[LAK with a full core hole on r2SCAN geometries] amorphous In2O3 (a-In2O3), mean spectrum of 8 random O atoms, defect-free, quenched sample 3, 1 eV broadening, energy scale calibrated to ZnO's measured peak (remark: not checked against measurements; a learned potential made the glass): peak cross-section of the O K-edge absorption (1st of 2 peaks) = 0.97 Mb, peak cross-section of the O K-edge absorption (2nd of 2 peaks) = 0.64 Mb